When substitutional Se on the O site in monoclinic ZrO2 (charge -1, spin 1/2, on the O site with 3 Zr at a mean 2.09 Å, about C1 symmetry, nucleus: Zr with 6 O at 2.14 to 2.27 Å and 1 Se at 2.49 Å, with the most spin) is calculated with r2SCAN on HSE06 geometries (remark: hardly checked against measurements for such a metal; much of the isotropic part may be the PAW potential's error; the isotropic part is numerically unsure by about 3 MHz; the orbital term is left out, and may be large; the isotropic part lacks core polarization; in a test radical the isotropic part was over 25% off the all-electron value), the isotropic ⁹¹Zr hyperfine coupling a is 46.7 MHz.
We ran HSE06 on S on O's site in MgO in Fm-3m (charge +1, spin 1/2, about D2h symmetry, nucleus: Mg with 5 O at 1.94 to 2.14 Å and 1 S at 2.32 Å, 2.32 Å from the atom with the most spin, mean of 4 alike) (remark: the isotropic part lacks core polarization) and found that its principal ²⁵Mg hyperfine value (smallest in size) is 0.76 MHz, its principal ²⁵Mg hyperfine value (middle in size) is 2.52 MHz and its principal ²⁵Mg hyperfine value (largest in size) is 2.55 MHz.
We ran HISS on N in an interstitial position in HfZrO4 in Pc (N↑ − N↓ equivalent to 1 μB at q = -2 and 0 μB at q = -3) (remark: one charge is never the lowest (negative U); the same atoms are lower as another defect; such values missed their lab check) and found that its vertical emission energy if radiative (electron capture at charge -2) is 1.32 eV and its vertical photoionization energy (electron release from charge -3) is 4.71 eV.
When initially bare Si(100), with buckled dimers (p(2×2)), after adsorbing 6.8 S per nm² (1.18 nm² cell) is calculated with r2SCAN+rVV10 (remark: a rebuilt layer, which a real surface needn't reach; from a provisional projection), the mean S-Si ICOHP (added S bonded to 2 Si) is -6.27 eV and the mean S-Si bond order ICOBI (added S bonded to 2 Si) is 0.92.
When vacancy-mediated Ag diffusion in Ni2Al3 in P-3m1 (substitutional on the Ni site, paired with a Ni vacancy, chemical potentials limited by the elemental phases or spontaneous vacancy formation, competing compounds neglected) is calculated with optB86b-vdW on r2SCAN geometries (remark: the same calculation in r2SCAN missed its lab check; the whole cell distorts, so it may depend on the cell's size; an upper bound; diffusion in real samples may be far faster), the activation energy of diffusion with equilibrium vacancies (Ni-rich) is 4.47 eV and the activation energy of diffusion with equilibrium vacancies (Al-rich) is 2.92 eV.
When an O atom (bonded to 3 Al at 1.73 to 1.94 Å; 2.5 Å from the defect's centre; 5.1 Å into the amorphous Al2O3 from the interface) at an O vacancy (charge +2; 5.1 Å into the amorphous Al2O3 from the interface) in a stack of amorphous Al2O3 film on amorphous InGaZnO4 is calculated with r2SCAN ΔSCF on HSE06 geometries (remark: atoms' shifts narrowly missed their lab check; one small model of the interface; includes a wider rearrangement of the stack), the core-level O 1s binding-energy shift (relative to the mean line inside the amorphous Al2O3 without the defect) is 0.35 eV.
We ran r2SCAN+rVV10 on rev-vdW-DF2 geometries on an ordered monolayer of the carboxylic acid C5H10O2 (R-COOH → RCOO* + ½ H2, R = butyl) on bare CoSi2(111), ending in a Si-Co-Si trilayer (5.47 molecules per nm², 2 per cell) (remark: not checked against measurements) and found that its work function of the uncoated surface is 5.34 eV.
When hydrolytic cleavage of the silicon–oxygen bond of the low-k organosilicate model compound Si(OSiH3)(CH3)2-OSiH3 by H3O⁺ in aqueous acid (3 additional explicit waters, etchant concentration 1 mol/L, associative mechanism, alternative to the lowest-energy path located) is calculated with r2SCAN-D4/SMD//B3LYP-D4 (remark: this method missed its lab check; probably too high, as the hydronium must stay beside the bond), the Gibbs energy barrier at 25 °C (largest rise from the reactants or any minimum reached first) is 93.9 kJ/mol.
We ran r2SCAN on interstitial Cr diffusion in cubic BAs in F-43m (path: the lowest for long-range travel, charge +1) (remark: not checked against measurements) and found that its lowest principal value of the saddle's elastic dipole less the ground state's orientation average (positive if it expands the crystal) is -3.2 eV, its middle principal value of the saddle's elastic dipole less the ground state's orientation average (positive if it expands the crystal) is 8.2 eV and its highest principal value of the saddle's elastic dipole less the ground state's orientation average (positive if it expands the crystal) is 8.2 eV.
When Be on Hf's site in monoclinic HfO2 in P21/c is calculated with r2SCAN with HSE06 band edges (remark: the host's gap may be too narrow; the carriers probably lie mostly on the host's atoms), the transition level above valence band (+2/+1) is 1.00 eV.
When the aqueous cleavage of the Y-O bond of Y(OH)2(H2O)-OY(OH)2(H2O) (a cluster model of Y2O3) by HF with H3O⁺ (3 further explicit waters, etchant at 1 mol/L, its parts already together, a path on which the metal first binds the new group) is calculated with ωB97M-V/SMD//B3LYP-D4 (remark: this method missed its lab check; the metal has fewer neighbors than in many solids, so may react far more easily than its film; the metal may hold too few waters; ωB97M-V's barriers on metals are below measured ones; forms with a further bridge, which can be much lower, were left out), the log10 of the Eyring rate per bond in s⁻¹ (25 °C, 1 mol/L of preassociated etchant) is 5.3.
When an ordered monolayer of the aminosilane C12H29NSi (O-H* + R-SiMe2(NMe2) → O-SiMe2R* + HNMe2, R = octyl) on 4H-SiC(0001) surface with 1 ML OH (one per outermost Si atom) is calculated with rev-vdW-DF2 (remark: not checked against measurements; on the hexagonally stacked one of this polytype's two terraces; a small difference, which magnifies errors), the reaction energy per added molecule (on going from 2.04 to 2.44 per nm², negative if favourable) is 0.8 eV and the reaction energy per added molecule (on going from 2.44 to 3.05 per nm², negative if favourable) is -1.1 eV.
When an N atom (bonded to 2 Si at 1.62 to 1.65 Å with an angle of 135°; 3.4 Å from the defect's centre; 2.6 Å into the amorphous Si3N4 from the interface) at a Si dangling bond (backed by two N and one O) with As in place of the Si (charge -1; spin moment 1 μB; 0.1 Å into the amorphous Si3N4 from the interface) in a stack of SiO2/Si3N4 interface is calculated with PBEsol ΔSCF on HSE06 geometries (remark: atoms' shifts narrowly missed their lab check; one small model of the interface; the mean of any spin-split line), the core-level N 1s binding-energy shift (relative to the mean line inside the amorphous Si3N4 without the defect) is -2.18 eV.
When the reaction Al(CH3CH(CH2)CH3)2F* → Al(CH3CH(CH2)CH3)2* + F* on Al-terminated NiAl(100) is calculated with harmonic transition-state theory on RPBE//rev-vdW-DF2, the log10 of the forward rate constant in s⁻¹ (200 °C) is 8.7, the log10 of the forward rate constant in s⁻¹ (300 °C) is 9.4, the log10 of the forward rate constant in s⁻¹ (400 °C) is 9.9, the log10 of the backward rate constant in s⁻¹ (300 °C, per site at unit coverages) is 7.8 and the log10 of the reaction probability per collision from the gas (300 °C) is -1.0.
We ran transition-state theory on RPBE with r2SCAN+rVV10's prefactor on a Rh monomer on Ag(111) (remark: the same calculation in r2SCAN+rVV10 missed its lab check on barriers; only a scale, as the barrier is under 3 kT) and found that its rate per path of hopping in the easiest direction (25 °C) is 5.4e+11 s⁻¹, its rate per path of hopping in the easiest direction (100 °C) is 6.9e+11 s⁻¹, its rate per path of hopping in the easiest direction (250 °C) is 9.2e+11 s⁻¹ and its rate per path of hopping in the easiest direction (400 °C) is 1.1e+12 s⁻¹.
When ordered Hf-for-Cu substitution (1 per 16 Cu sites) in Cu in Fm-3m (Cu15Hf, no net charge, symmetry Im-3m, stretched along [110], other stresses zero) is calculated with r2SCAN, the volume change (at 6% tensile strain) is 1.1 %, the volume change (at 6.8% tensile strain) is 1.1 % and the volume change (at 7.5% tensile strain) is 1.1 %.